Task: estimate the DFT-HSE06 result for an As atom occupying a Hf lattice site in monoclinic hafnium oxide (space group P2₁/c) (charge state +1).
Answer: distance from As to O (the nearest O) 1.81 Å, stretching force constant between As and O (the nearest O) 9.5 eV/Å², distance from As to O (the 2nd nearest O) 1.82 Å, stretching force constant between As and O (the 2nd nearest O) 7.9 eV/Å², distance from As to O (the 3rd nearest O) 1.85 Å and stretching force constant between As and O (the 3rd nearest O) 7.7 eV/Å²